Hf₃C₂Si (space group P6₃/mmc, No. 194)
functional: r2SCAN+D3(BJ)
density of states within about 0.4 eV of the Fermi level: 0.257 states/eV per atom

Zr₃Co₂Ga₄ (space group P6̄, No. 174), neutral Ga antisite on the Co site (next to 3 Ga and 6 Zr), 27-atom simulation cell
functional: GGA-PBEsol
density of states within about 0.4 eV of the Fermi level: 0.436 states/eV per atom

Zr₃Ni₄Si₃Ge (space group Imm2, No. 44)
functional: SG4
density of states within about 0.4 eV of the Fermi level: 0.411 states/eV per atom
energy of mixing from Zr3Ni4Ge4 and Zr3Ni4Si4 in the Immm structure: -11.74 meV/atom

Ca₄AlSn₃ (space group C2/c, No. 15), Sc incorporated on the Ca sublattice, 1 of 16 replaced
functional: r²SCAN
density of states within about 0.4 eV of the Fermi level: 0.305 states/eV per atom

Zr₃Al₂ (space group P4₂/mnm, No. 136), Hf incorporated on the Zr sublattice (site 2 of 3), 1 of 24 replaced
functional: GGA-PBEsol
density of states within about 0.4 eV of the Fermi level: 1.026 states/eV per atom

ZrPd₈ (space group Immm, No. 71)
functional: SOGGA
density of states within about 0.4 eV of the Fermi level: 0.879 states/eV per atom

Ba₃Ir₄Ge₁₆ (space group Fmmm, No. 69), neutral missing Ge atom (site 1 of 4), 46-atom simulation cell
functional: optPBE-vdW
density of states within about 0.4 eV of the Fermi level: 0.407 states/eV per atom

WRh₂Co (space group Ama2, No. 40), neutral missing W atom, 32-atom simulation cell
functional: r²SCAN
density of states within about 0.4 eV of the Fermi level: 0.631 states/eV per atom
spin polarisation near the Fermi level: -19.09 %
net spin moment of the cell: 12.39 μB
largest spin moment on one atom: 1.874 μB

Y₉Al₃N₂ (space group P3̄m1, No. 164)
functional: vdW-DF3-opt1
density of states within about 0.4 eV of the Fermi level: 0.681 states/eV per atom

EuMg₂Sb₂ (space group P3̄m1, No. 164), Yb incorporated on the Eu sublattice, 1 of 6 replaced
functional: r²SCAN
density of states within about 0.4 eV of the Fermi level: 1.322 states/eV per atom
spin polarisation near the Fermi level: 62.00 %
net spin moment of the cell: 35 μB
largest spin moment on one atom: 6.930 μB

MnFeSi₂ (space group Fm3̄m, No. 225)
functional: r²SCAN
density of states within about 0.4 eV of the Fermi level: 0.715 states/eV per atom

Sr₂PdNi₃Ge₄ (space group C222, No. 21)
functional: r²SCAN
density of states within about 0.4 eV of the Fermi level: 0.559 states/eV per atom

Au₅Cu₂InSn₈ (space group P1̄, No. 2), Pd incorporated on the Cu sublattice, 1 of 4 replaced
functional: r²SCAN
density of states within about 0.4 eV of the Fermi level: 0.364 states/eV per atom

PbSi₃C₂Ge₂ (space group Fmm2, No. 42)
functional: DFT-LDA
density of states within about 0.4 eV of the Fermi level: 0.282 states/eV per atom

Cu₃AsS₄ (space group P4̄3m, No. 215)
functional: rev-vdW-DF2
remark: doubtful: the average over energy may be far from the value at the Fermi level itself, and can even change the other way
density of states within about 0.4 eV of the Fermi level: 0.391 states/eV per atom

CaSb₃ (space group C2/m, No. 12), neutral interstitial Sb, 32-atom simulation cell
functional: GGA-PBEsol
density of states within about 0.4 eV of the Fermi level: 0.360 states/eV per atom

Fe₁₃Ge₃ (space group Pm3̄m, No. 221), Be incorporated on the Fe sublattice (site 1 of 4), 1 of 26 replaced
functional: rMS-RPBEl
density of states within about 0.4 eV of the Fermi level: 0.796 states/eV per atom
spin polarisation near the Fermi level: -41.86 %
net spin moment of the cell: 58.58 μB
largest spin moment on one atom: 2.733 μB

Sc₅Pd₂As (space group Fmmm, No. 69), neutral missing Sc atom (11-fold site), 32-atom simulation cell
functional: HSE
density of states within about 0.4 eV of the Fermi level: 0.602 states/eV per atom

Hf4NiSn (space group P4/mcc), Bi substituting for Sn, 1 in 4
functional: BEEF-vdW
density of states within about 0.4 eV of the Fermi level: 1.056 states/eV per atom

V₂Pt₃ (space group I4/mmm, No. 139), neutral Pt antisite on the vanadium site, 25-atom simulation cell
functional: GGA-PBEsol
density of states within about 0.4 eV of the Fermi level: 0.874 states/eV per atom

Sr2CuSi (space group R3m)
functional: mTASK
density of states within about 0.4 eV of the Fermi level: 0.425 states/eV per atom

Zr₂AuAl₂ (space group C2/m, No. 12), Cd incorporated on the Au sublattice, 1 of 6 replaced
functional: r2SCAN+D3(BJ)-ATM
density of states within about 0.4 eV of the Fermi level: 0.545 states/eV per atom

PdNi₄In (space group F4̄3m, No. 216), Pb incorporated on the In sublattice, 1 of 4 replaced
functional: MS-B86bl
density of states within about 0.4 eV of the Fermi level: 1.088 states/eV per atom

Mo₂C (molybdenum hemicarbide) (space group P3̄1m, No. 162), Cu incorporated on the Mo sublattice, 1 of 18 replaced
functional: HSE
density of states within about 0.4 eV of the Fermi level: 0.417 states/eV per atom